Computed values

Formula & System & Method & Remark & Result \\
\hline
bare Cu(111) & hydridodimethylaluminium adsorbed on a full inhibitor layer of butanethiol (bound by BuSH → C4H9S* + ½ H2; 6.1 per nm²), 1.48 nm² cell & transition-state theory on optB88-vdW//r²SCAN+rVV10 & not checked against measurements; with estimated vibrations & log10 of the molecular desorption rate constant in s⁻¹ at 150 °C 12.1; log10 of the molecular desorption rate constant in s⁻¹ at 250 °C 12.8 \\
TiN (100), bare & dicarbonyl(cyclopentadienyl)(ethyl)ruthenium adsorbed on a full inhibitor layer of acetylacetone (enol) (bound by Hacac → C5H7O2* + ½ H2; 3.4 per nm²), 1.78 nm² cell & transition-state theory on r²SCAN+rVV10 & not checked against measurements; its electronic state is in doubt; with estimated vibrations & log10 of the molecular desorption rate constant in s⁻¹ at 150 °C 12.8 \\
amorphous HfO$_2$ with 6.7×10¹⁴ OH/cm² & (cyclopentadienyl)tris(dimethylamido)hafnium adsorbed on a full inhibitor layer of 1,2,4-triazole (bound by triazole + OH* → C2H2N3* + H2O; 4.2 per nm²), 1.19 nm² cell & transition-state theory on ωB97M-V//r²SCAN+rVV10 & not checked against measurements; one patch of a glass that a learned potential made; with estimated vibrations & log10 of the molecular desorption rate constant in s⁻¹ at 150 °C 11.5 \\
methylated amorphous SiO2 (a model of SiOCH), with 2.8 Si-CH3 and 1.4 OH per nm² & tricarbonyl(trimethylenemethane)ruthenium adsorbed on a full inhibitor layer of (tert-butyl)(dimethylamino)dimethylsilane (bound by SiMe2(tBu)(NMe2) + H* → SiC6H15* + C2H7N; 0.7 per nm²), 1.45 nm² cell & transition-state theory on ωB97M-V//r²SCAN+rVV10 & not checked against measurements; one patch of a glass that a learned potential made; the slab may have a lower form; with estimated vibrations & log10 of the molecular desorption rate constant in s⁻¹ at 150 °C 11.4; log10 of the molecular desorption rate constant in s⁻¹ at 250 °C 12.6 \\